| Crystal | Space group | Case | Method | Remark | Result |
|---|---|---|---|---|---|
| Rb$_2$TeO$_4$ | I4/mmm | - | PBEsol | - | conduction-band effective mass 0.66 m_0 |
| Co$_2$Zn$_2$Ge | P$\bar{3}$m1 | - | LDA | - | volume per atom 13 Å³ per atom |
| B3P2Sb | P3m1 | -0.75% biaxial strain in the (0001) plane | PBEsol | - | strain energy 1.774 meV/atom; direction-averaged in-plane stress σ$_{ip}$ (positive for tension) -2.782 GPa |
| KRbLi$_2$S$_2$ | P4mm | - | PBEsol | - | theoretical direct band gap 2.986 eV |
| Ra$_2$YMoO$_6$ | Fm$\bar{3}$m | -1.5% biaxial strain in the (001) plane | r2SCAN | without LO-TO splitting | top zone-centre optical mode 779 1/cm |
| Cr$_5$Al$_4$Si | P4/mmm | - | PBEsol | - | elastic stiffness coefficient c$_{13}$ 97.78 GPa; elastic stiffness coefficient c$_{33}$ 221.4 GPa; elastic stiffness coefficient c$_{44}$ 115.4 GPa; maximum site-projected spin moment 2.455 μ_B; Poisson's ratio (Voigt–Reuss–Hill average) 0.237; v$_L$ (polycrystal) 7.226 km s⁻¹ |
| WReS$_3$Se | P3m1 | - | rVV10 | without LO-TO splitting | top zone-centre optical mode 410 1/cm |
| InAuSn | F-43m | - | PBEsol | - | resistivity ρ at 300 K 12 uOhm cm |
| ZrInSe | P4/nmm | - | r2SCAN | - | formation energy from the elements -0.9 eV per atom |
| Pt$_2$InF$_8$ | C2/m | +2% biaxial strain in the (010) plane | r2SCAN | - | DOS within ~0.4 eV of E$_F$ 0.211 states/eV per atom |
| Cu7AgS4 | Cm | - | r²SCAN+D3(BJ) | doubtful: the cell and its end members may not have kept one structure | alloy formation enthalpy from the C2/m parent compounds Cu$_2$S and Ag$_2$S 19.41 meV/atom |
| LaInSi2 | P-3m1 | -4.5% biaxial strain in the (11-20) plane | HSE06 | without LO-TO splitting | top zone-centre optical mode 357 1/cm |
| CaZn2Ga2 | Fmmm | - | HSE12 | - | volume per atom 19 Å³ per atom |
| LaPt3Al2 | P6/mmm | - | r2SCAN | - | lowest zone-center optical phonon frequency (negative if imaginary) 12.28 1/cm |
| SrYAl$_4$ | F$\bar{4}$3m | -1% biaxial strain in the (110) plane | r2SCAN | - | calculated density 3.693 g/cm3; average nearest-neighbor distance 2.974 Å; min. Al–1NN distance 2.809 Å; maximum first-shell bond length around aluminum 2.867 Å; ε$_⊥$ (normal to the (110) plane) 0.544 % |
| CdHgZn4S4Se2 | Cm | - | r2SCAN | - | highest Γ-point phonon frequency of the simulation cell 311.6 1/cm; alloy formation enthalpy from the Imm2 parent compounds HgZn$_2$S$_2$Se and CdZn$_2$S$_2$Se -0.263 meV/atom |